{"compound": "monoclinic Al3LiNaSbTe4", "space_group": "Pm, monoclinic", "method": "r2SCAN+rVV10", "theoretical energy band gap [eV]": 1.66}